Simulation summary

* 4H-SiC [P63mc], Cl on C's site next to vanadium (V, which isn't a vacancy) on Si's site, 4H polytype, charge 0, spin 1, on the quasi-cubic site of C and the quasi-cubic site of Si, about Cs symmetry, nucleus: Cl with 2 Si at 2.23 to 2.24 Å and 1 V at 2.35 Å, part of the defect, 2.35 Å from the atom with the most spin: r2SCAN on HSE06 geometries (remark: the isotropic part lacks core polarization; in a test radical the isotropic part was over 25% off the all-electron value) isotropic ³⁵Cl hyperfine coupling a -1.05 MHz, axial ³⁵Cl hyperfine coupling b (A∥ = a + 2b) -0.67 MHz